Calculations on Ge<sub>3</sub>SiO<sub>8</sub> in P2/m, No. 10 (+2.4% biaxial strain in (010), no Poisson relaxation) with GW (G₀W₀@PBE) yield a calculated lowest direct band-gap energy E<sub>dir</sub> of 3.678 eV.
Calculations on PtCoOSe in R3m, No. 160 ((10-10) biaxial strain, ε = -1.2%) with DFT (PBE) yield a volume per atom of 14 Å³ per atom.